{"formula": "Sc₂MnRh₅B₂", "sg": "#127", "xc": "r2SCAN meta-GGA", "bulk modulus [GPa]": 199}
{"formula": "ScRuAuZn", "sg": "#47", "xc": "r2SCAN meta-GGA", "ε″ (interband, 0.5 eV)": 54, "ε″ (interband, 0.75 eV)": 40, "ε″ (interband, 1 eV)": 36, "ε″ (interband, 1.25 eV)": 33, "ε″ (interband, 1.5 eV)": 38, "ε″ (interband, 2 eV)": 24}
{"formula": "Pd5CuAu4", "sg": "P4/mmm", "xc": "r2SCAN meta-GGA", "shear modulus of elasticity [GPa]": 42.7, "Young modulus [GPa]": 118, "lateral contraction ratio ν": 0.38, "crystallographic density Dx [g cm⁻³]": 14.7, "bulk modulus B [GPa]": 171, "universal anisotropy index (5G_V/GR + KV/KR − 6)": 1.7}
{"formula": "Bi₃FeO₇", "sg": "#4", "xc": "r2SCAN+U", "shear modulus of elasticity [GPa]": 50.7, "Young modulus [GPa]": 130, "lateral contraction ratio ν": 0.29, "crystallographic density Dx [g cm⁻³]": 8.61, "bulk modulus B [GPa]": 101, "universal anisotropy index (5G_V/GR + KV/KR − 6)": 0.26}